Al₂Li₃MnO₆ [P-1] was studied in r2SCAN+U, where its m*_DOS (electrons) equals 5.0 m_e, its 300 K effective density of conduction-band states N_C equals 2.8e+20 cm^-3, its ΔE to next CB (same spin) equals 0.02 eV, its E_CBM(opposite spin) − E_CBM equals 1.97 eV, its hole effective mass equals 7.1 m_e and its valence-band density-of-states effective mass equals 6.6 m_e.

CdCe₂N₂Se₂ [P4₂/nmc] was studied in r2SCAN, where its m*_DOS (electrons) equals 20 m_e, its 300 K effective density of conduction-band states N_C equals 2.2e+21 cm^-3, its energy separation to the next conduction band equals 0.00 eV, its hole effective mass equals 0.84 m_e, its valence-band density-of-states effective mass equals 1.5 m_e and its N_v at 300 K equals 4.4e+19 cm^-3.

K₂O₆P₂Sr [C2/m] was studied in r2SCAN, where its m*_DOS (electrons) equals 0.80 m_e, its 300 K effective density of conduction-band states N_C equals 1.8e+19 cm^-3, its energy separation to the next conduction band equals 1.11 eV, its hole effective mass equals 1.6 m_e, its valence-band density-of-states effective mass equals 1.9 m_e and its N_v at 300 K equals 6.4e+19 cm^-3.

Within r2SCAN+rVV10, BaLaLiSe₃ [Cmcm] is found to have a m*_DOS (electrons) of 0.55 m_e, a 300 K effective density of conduction-band states N_C of 1e+19 cm^-3, an energy separation to the next conduction band of 0.48 eV, a hole effective mass of 1.5 m_e, a valence-band density-of-states effective mass of 2.2 m_e and a N_v at 300 K of 8e+19 cm^-3.

Within r2SCAN+rVV10, C14H14FNO2 [P-1] is found to have a m*_DOS (electrons) of 6.8 m_e, a 300 K effective density of conduction-band states N_C of 4.5e+20 cm^-3, an energy separation to the next conduction band of 0.01 eV, a hole effective mass of 7.5 m_e, a valence-band density-of-states effective mass of 6.0 m_e and a N_v at 300 K of 3.7e+20 cm^-3.

Sr7CaMn3Ti5O24 [Cm] was studied in r2SCAN+U, where its m*_DOS (electrons) equals 0.98 m_e, its 300 K effective density of conduction-band states N_C equals 2.4e+19 cm^-3, its ΔE to next CB (same spin) equals 0.05 eV, its hole effective mass equals 1.8 m_e, its valence-band density-of-states effective mass equals 3.3 m_e and its N_v at 300 K equals 1.5e+20 cm^-3.

Mg₂O₃Zn [Cc] was studied in r2SCAN, where its m*_DOS (electrons) equals 0.33 m_e, its 300 K effective density of conduction-band states N_C equals 4.8e+18 cm^-3, its energy separation to the next conduction band equals 4.69 eV, its hole effective mass equals 3.2 m_e, its valence-band density-of-states effective mass equals 7.2 m_e and its N_v at 300 K equals 4.9e+20 cm^-3.

AsCaSe₃ [P1] was studied in r2SCAN+rVV10, where its m*_DOS (electrons) equals 1.1 m_e, its 300 K effective density of conduction-band states N_C equals 2.9e+19 cm^-3, its energy separation to the next conduction band equals 0.78 eV, its hole effective mass equals 1.1 m_e, its valence-band density-of-states effective mass equals 1.8 m_e and its N_v at 300 K equals 6.2e+19 cm^-3.

ErAgTe2 [P-421m] was studied in r2SCAN+rVV10, where its m*_DOS (electrons) equals 0.78 m_e, its 300 K effective density of conduction-band states N_C equals 1.7e+19 cm^-3, its energy separation to the next conduction band equals 0.03 eV, its hole effective mass equals 0.43 m_e, its valence-band density-of-states effective mass equals 0.42 m_e and its N_v at 300 K equals 6.7e+18 cm^-3.

Within r2SCAN, ordered Hf₀.₈₇₅Ti₀.₁₂₅O₂ [P-1] is found to have a m*_DOS (electrons) of 17 m_e, a 300 K effective density of conduction-band states N_C of 1.8e+21 cm^-3, an energy separation to the next conduction band of 0.02 eV, a hole effective mass of 2.6 m_e, a valence-band density-of-states effective mass of 3.9 m_e and a N_v at 300 K of 1.9e+20 cm^-3.

Within r2SCAN, N₂OZr₂ [Cc] is found to have a m*_DOS (electrons) of 5.0 m_e, a 300 K effective density of conduction-band states N_C of 2.8e+20 cm^-3, an energy separation to the next conduction band of 0.21 eV, a hole effective mass of 1.9 m_e, a valence-band density-of-states effective mass of 4.5 m_e and a N_v at 300 K of 2.4e+20 cm^-3.

Within r2SCAN, AmEu₂O₆Ta [P2₁/c] is found to have a m*_DOS (electrons) of 13 m_e, a 300 K effective density of conduction-band states N_C of 1.2e+21 cm^-3, a ΔE to next CB (same spin) of 0.00 eV, an E_CBM(opposite spin) − E_CBM of 1.20 eV, a hole effective mass of 33 m_e and a valence-band density-of-states effective mass of 12 m_e.